According to vdW-DF, Ti2IrCo (space group R-3m) (remark: doubtful: it includes the strain energy of another functional's geometry) has a formation energy of -0.65 eV/atom.

According to HSE06, Sc3Ag2In (space group P4/mmm) (remark: doubtful: it includes the strain energy of another functional's geometry) has a formation energy of -0.38 eV/atom.

At the PBEsol level, Mo2Co3Ni3 (space group P-6m2) shows a formation energy of -0.09 eV/atom.

At the HSE06 level, Ag3HfRh8 (space group P3m1) shows a formation energy of -0.10 eV/atom.

At the r2SCAN level, Ac2CrAlO6 (space group P4/mmm) (remark: not the ground state) shows a formation energy of -3.38 eV/atom.

At the SCAN+rVV10 level, Au4In3Sb (space group Cmmm) (remark: doubtful: it includes the strain energy of another functional's geometry) shows a formation energy of -0.22 eV/atom.

According to PET-OMAD-S (machine-learned potential), rock-salt GeS (remark: doubtful: it includes the strain energy of another functional's geometry) has a formation energy of -0.28 eV/atom. As measured, GeS (orthorhombic, Pnma) has a formation enthalpy of -69 kJ/mol.

According to LDA, HfTi2N2 (space group Immm) (remark: doubtful: it includes the strain energy of another functional's geometry) has a formation energy of -1.90 eV/atom.

At the r2SCAN level, AgNiCuAl (space group Pmmm) shows a formation energy of -0.13 eV/atom.

According to r2SCAN, RhSn2 (space group Fddd) has a formation energy of -0.30 eV/atom.

According to HSE06, SiGeS4 (space group P1) has a formation energy of -0.53 eV/atom.

At the PBEsol level, Mn2C (space group P6_3/mmc) shows a formation energy of -0.17 eV/atom.

At the r2SCAN level, CaSc2HfO6 (space group P-6m2) shows a formation energy of -3.37 eV/atom.

At the r2SCAN+rVV10 level, VRuGa (space group P6_3/mmc) shows a formation energy of -0.33 eV/atom.

At the PET-MAD-S 1.6 (machine-learned potential) level, HgZn4S3Se2 (space group Imm2) shows a formation energy of -0.79 eV/atom.

According to SevenNet-0 (machine-learned potential), AuNdO2 (space group R-3m) has a formation energy of -1.70 eV/atom.

At the r2SCAN level, RuPt2NiAl4 (space group Cmmm) shows a formation energy of -0.90 eV/atom.

According to r2SCAN, Hf2NbMn3 (space group R-3m) has a formation energy of -0.10 eV/atom.

According to PBEsol, NbPt6Zn (space group Cmmm) has a formation energy of -0.55 eV/atom.

According to HSE06, Sr2MgSe3 (space group P-3m1) has a formation energy of -1.92 eV/atom.

According to PBEsol, WFeIr6 (space group P4/mmm) has a formation energy of -0.22 eV/atom.

At the PET-OMat-S (machine-learned potential) level, Mn3Co2Ni7 (space group Pmmm) shows a formation energy of -0.08 eV/atom.

According to MS-PBEl, TaW7 (space group P4/mmm) has a formation energy of -0.06 eV/atom.

According to r2SCAN, In3Ga2P4As (space group I-4m2) has a formation energy of -0.40 eV/atom.